Calculated properties

Formula, Space group, System, Method, Result
Sr2Co2ScN3, Pmc21, -, r2SCAN, net spin moment 0.00 μ_B/atom
V2LiC21S4, #1, "double counting: fixed, bands: r2scan, kelvin: 600", r2SCAN+DMFT at 600 K with a fixed double counting, "percentage of magnetic-ion-derived states at the poorer edge of the DMFT gap E_g, reported as 0 if E_g is zero or set by a wide band 0.00 %"